First-principles data

| compound | system | functional | remark | result |
|---|---|---|---|---|
| a-InZnO (In:Zn = 1:2) | O atom (bonded to 4 In; 2.70 Å from the defect) at an O vacancy (charge 0; the missing O was bonded to 1 In and 3 Zn; nearest metals In at 1.3 Å, Zn at 1.7 Å, Zn at 2.4 Å, Zn at 2.6 Å and Zn at 3.5 Å) | r2SCAN | such values missed their lab check; a learned potential made the glass | nuclear quadrupole coupling constant C_Q of ¹⁷O -2.27 MHz; asymmetry ηQ of the quadrupole coupling tensor 0.60 |
| amorphous InGaZnO4 with a low mass density of 5.24 g cm⁻³ | O atom (bonded to 2 In and 2 Zn at 1.92 to 2.16 Å), sample 2, generated by quenching, no defect introduced | r²SCAN with semicore states | such values missed their lab check; a learned potential made the glass | nuclear quadrupole coupling constant C_Q of ¹⁷O 2.16 MHz |
| a-InZnO (In:Zn = 1:3) | O atom (bonded to 2 In and 2 Zn; 3.22 Å from the defect) at interstitial H (charge +1; as a hydroxyl; nearest metals Zn at 2.4 Å, Zn at 2.5 Å, Zn at 2.5 Å, Zn at 2.5 Å and In at 2.6 Å) | HSE06 on r²SCAN geometries | such values missed their lab check; a learned potential made the glass | nuclear quadrupole coupling constant C_Q of ¹⁷O -1.15 MHz |
| a-InGaO (In:Ga = 1:5) | O atom (bonded to 3 Ga at 1.82 to 1.97 Å) (the higher in coupling of 2 such), sample 2, generated by quenching, no defect introduced | r²SCAN with semicore states | such values missed their lab check; a learned potential made the glass | nuclear quadrupole coupling constant C_Q of ¹⁷O 5.73 MHz |
| In-Ga-Zn oxide (amorphous, 2:1:2 metal atomic ratio) | O atom (bonded to 3 In and 1 Zn at 1.98 to 2.27 Å), sample 1, generated by quenching, no defect introduced | LAK on r²SCAN geometries | such values missed their lab check; a learned potential made the glass | nuclear quadrupole coupling constant C_Q of ¹⁷O 1.21 MHz |
| a-InGaO (In:Ga = 3:1) | O atom (bonded to 3 In and 1 Ga at 1.90 to 2.35 Å), sample 3, generated by quenching, no defect introduced | LAK on r²SCAN geometries | such values missed their lab check; a learned potential made the glass | nuclear quadrupole coupling constant C_Q of ¹⁷O -2.98 MHz |
| In-Ga-Zn oxide (amorphous, 4:1:1 metal atomic ratio) | O atom (bonded to 2 In and 1 Ga; 3.99 Å from the defect) at interstitial H (charge +1; as a hydroxyl; nearest metals In at 2.4 Å, In at 2.6 Å, In at 2.7 Å, Zn at 2.7 Å and In at 3.1 Å) | r2SCAN | such values missed their lab check; a learned potential made the glass | nuclear quadrupole coupling constant C_Q of ¹⁷O 4.46 MHz; asymmetry ηQ of the quadrupole coupling tensor 0.74 |
| amorphous Ga2O3 | O atom (bonded to 3 Ga at 1.85 to 1.92 Å), defect-free, quenched sample 3 | HSE06 on r²SCAN geometries | such values missed their lab check; a learned potential made the glass | nuclear quadrupole coupling constant C_Q of ¹⁷O 4.68 MHz |
| In-Ga-Zn oxide (amorphous, 2:2:1 metal atomic ratio) | O atom (bonded to 1 In and 2 Ga at 1.84 to 2.22 Å), sample 8, generated by quenching, no defect introduced | HSE06 on r²SCAN geometries | such values missed their lab check; a learned potential made the glass | nuclear quadrupole coupling constant C_Q of ¹⁷O 5.77 MHz |
| In-Ga-Zn oxide (amorphous, 3:1:2 metal atomic ratio) | O atom (bonded to 1 In and 3 Zn; 3.82 Å from the defect) at interstitial H (charge +1; as a hydroxyl; nearest metals Zn at 2.2 Å, Ga at 2.5 Å, In at 2.6 Å, In at 2.9 Å and In at 2.9 Å) | LAK on r²SCAN geometries | such values missed their lab check; a learned potential made the glass | nuclear quadrupole coupling constant C_Q of ¹⁷O 2.38 MHz |
| In-Ga-Zn oxide (amorphous, 1:1:2 metal atomic ratio) | O atom (bonded to 2 In and 1 Ga; 2.68 Å from the defect) at an O vacancy holding one H (charge -1; as H on metal; the missing O was bonded to 1 In, 1 Ga and 2 Zn; nearest metals Zn at 2.1 Å, In at 2.3 Å, Zn at 2.3 Å, Ga at 2.5 Å and Ga at 3.4 Å) | r2SCAN | such values missed their lab check; a learned potential made the glass; metals trap two of the electrons, and in HSE06 such forms are almost never as stable as charge +1; includes a lasting rearrangement of the glass | nuclear quadrupole coupling constant C_Q of ¹⁷O -5.18 MHz; asymmetry ηQ of the quadrupole coupling tensor 0.49 |
| In2O3 (amorphous) | O atom (neighbours In at 2.07 Å (which has 5 O), In at 2.10 Å (5 O), In at 2.15 Å (7 O), In at 2.31 Å (5 O); 2.66 Å from the defect) at interstitial H (charge -1; as H on metal; nearest metals In at 1.9 Å, In at 2.0 Å, In at 2.8 Å, In at 2.8 Å and In at 3.1 Å) | LAK on r²SCAN geometries | such values missed their lab check; a learned potential made the glass; usually not the lowest form at this charge; includes a lasting rearrangement of the glass | nuclear quadrupole coupling constant C_Q of ¹⁷O -2.26 MHz; asymmetry ηQ of the quadrupole coupling tensor 0.81 |